Simulation summary

compound  symmetry  functional  result
intermetallic YLuBi2  P4/mmm  PET-OMat-S (machine-learned potential)  isotropic shear modulus μ (Hill approximation) 26.30 GPa; VRH-averaged elastic modulus E 67.69 GPa; elastic stiffness c11 85.61 GPa; elastic stiffness c12 53.30 GPa; elastic stiffness c13 19.26 GPa; elastic stiffness c33 121.1 GPa
La2Ru4GeSb3  P-4m2  mBEEF  heat of formation -0.66 eV per atom